DFT results

r2SCAN+rVV10 run on K3CuP2S7 (No. 14) finished: bulk/shear modulus ratio = 3.07, longitudinal acoustic velocity = 3.63 km s⁻¹, shear wave velocity = 1.73 km s⁻¹, Debye sound velocity vD = 1.94 km s⁻¹, TD = 199 K, amorphous limit of the lattice thermal conductivity = 0.47 W m⁻¹ K⁻¹
r²SCAN run on Cs3NaBe2H8 (No. 164) finished: energy above the convex hull = 19 meV per atom, cohesive energy = 2.44 eV per atom, volumetric mass density = 3.10 g/cm³
r²SCAN run on YScIrCu (No. 216) finished: elastic stiffness C11 = 165 GPa, elastic stiffness C12 = 95.2 GPa, elastic stiffness C44 = 39.9 GPa
r²SCAN run on PmHoO2Te (P21/m) finished: electron effective mass = 0.63 mₑ
r²SCAN run on HoNiAl (P-62m) finished: ωp = 4.07 eV, √⟨v_F²⟩ = 3.81 ×10⁵ m/s, ρ0λ product = 12.3 ×10⁻¹⁶ Ω m², plasma frequency along the direction where it is lowest = 3.35 eV, maximum plasma frequency = 5.22 eV, resistivity–mean free path product along the best axis = 7.96 ×10⁻¹⁶ Ω m²
r²SCAN run on La2Ni4Si3P (No. 99) finished: real part ε1 of the complex permittivity for 633 nm light = 3.5, dielectric loss factor ε″ at 633 nm wavelength = 14
r2SCAN+rVV10 run on Mg3CdSe4 (No. 215) finished: me* (DOS) = 0.20 mₑ, Nc at 300 K = 2.2e+18 cm^-3, energy offset of the second conduction band from the first = 1.07 eV, effective mass (holes) = 1.2 mₑ, effective hole mass for density of states calculations = 4.2 mₑ, effective valence band density of states (300 K) = 2.1e+20 cm^-3
r²SCAN run on Y4IrTe (Pnma) finished: 4d-projected electron count per Y site in the occupied bands = 2.1, band center ε_4d − EF of occupied Y states = -1.90 eV, 5d-projected electron count per Ir site in the occupied bands = 8.1, band center ε_5d − EF of occupied Ir states = -2.80 eV, 5s-projected electron count per Te site in the occupied bands = 1.6, band center ε_5s − EF of occupied Te states = -12.47 eV